DFT results

At the PET-MAD-S 1.6 (machine-learned potential) level, the (100) surface of tetragonal As1 Fr1 Na2 S4 [I-42m] (film thickness 7.2 Å) shows a surface formation energy of 0.26 J/m2.